Calculated properties

baddeleyite (ZrO₂), magnesium–magnesium defect pair (MgZr–MgZr), defect charge of -2 by r²SCAN (remark: such values missed their lab check) => initial-state O 1s core-level binding energy shift relative to the pristine crystal for an atom 3.0 Å from the defect center (higher value of 2 inequivalent site types at that distance) -0.53 eV, initial-state O 1s core-level binding-energy shift relative to the perfect crystal (single atom 3.1 Å from the defect center, lower value of the 2 inequivalent sites at that distance) -0.75 eV, initial-state O 1s core-level binding energy shift relative to the pristine crystal for an atom 3.1 Å from the defect center (higher value of 2 inequivalent site types at that distance) 1.95 eV, O 1s XPS binding energy shift from the pristine host (initial-state approximation, one atom 3.2 Å away from the defect center) -0.67 eV, O 1s XPS binding energy shift from the pristine host (initial-state approximation, one atom 3.8 Å away from the defect center) -0.69 eV, O 1s XPS binding energy shift from the pristine host (initial-state approximation, one atom 3.9 Å away from the defect center) -0.52 eV
cassiterite (SnO₂), rhodium at the tin position (RhSn), charge 0, spin 1/2, about D2h symmetry, nucleus: Sn with 6 O at 2.06 to 2.07 Å, 5.87 Å from the atom with the most spin, mean of 4 alike by r2SCAN on HSE06 geometries => Voronoi spin population of the atom 0.000 electrons
CH₃NCH₂(ads) on Ni₂Al₃(101̄1) with Al termination by optB88-vdW//rev-vdW-DF2 (remark: the same calculation in rev-vdW-DF2 missed its lab check) => E_ads (negative if bound) -2.59 eV, formation energy w.r.t. CH₄(g) + NH₃(g) + H₂(g) 0.45 eV
second transition state in the aqueous cleavage of the Si-H bond of SiH(NH2)2-H (a cluster model of hydrogen-rich nitride or polysilazane) by HF2⁻, 3 further explicit waters, etchant at 1 mol/L, associative path; at this point: Si-O forms and 2 H transfers by B3LYP-D4/C-PCM => Si–H(leaving group) distance 1.496 Å, imaginary frequency magnitude 1019 cm⁻¹, bond-forming Si–O distance 2.096 Å, angle of the bond being formed to the leaving-group bond 82 °
surface reaction SiH₂N(C(CH₃)(NCH₃))(CH₃)(ads) → SiHN(C(CH₃)(NCH₃))(CH₃)(ads) + H(ads) on CoSi₂(110) (Co/Si termination) by optB88-vdW//rev-vdW-DF2 (remark: the same calculation in rev-vdW-DF2 missed its lab check) => energy barrier for the surface reaction from the adsorbed initial state 0.18 eV
3C-SiC:Cd (F-43m, 1.56% of Si sites, [Cd] = 7.6×10²⁰ cm⁻³), periodically repeated neutral dopants, lattice constants fixed at the undoped r2SCAN values, no SOC by LAK on r2SCAN geometries (remark: not checked against measurements; the valence band edge is ill-defined) => theoretical average energy of the lowest minority-spin dopant band in the gap above the VB edge 0.47 eV, theoretical lower band edge of the lowest impurity band in the minority-spin channel inside the gap, above the valence-band top 0.31 eV, theoretical upper edge of the lowest minority-spin in-gap impurity band above the VBM 0.91 eV, fractional occupancy of the lowest in-gap impurity band in the minority spin channel 91 %, PDOS weight on Cd of the lowest minority-spin in-gap impurity state 21 %, contribution of the neighbors of Cd to the lowest minority-spin impurity band in the gap 43 %
substitutional Fe on an Ga site near the amorphous Al₂O₃/amorphous InGa₃Zn₂O₈ interface, interface 1, depth 0.4 Å into a-InGa₃Zn₂O₈, 4 oxygen neighbors by HSE06 (remark: one site in one model; the glass itself may hold the carrier; includes a wider rearrangement of the stack; not converged with the cell's size; an unsure charge correction; includes rebonding) => E − EV of amorphous InGa₃Zn₂O₈ for the vertical +3 → +2 transition 2.41 eV, relaxation energy after the vertical transition from charge +3 to +2 1.63 eV, mass-weighted structural difference between the equilibrium geometries in charge states +3 and +2 5.0 amu^½ Å
SiClI(ads) → SiI(ads) + Cl(ads) on Si-terminated Mo₅Si₃(110) by r2SCAN+rVV10//rev-vdW-DF2 (remark: not checked against measurements) => reaction energy at infinite separation of the adsorbed species -0.42 eV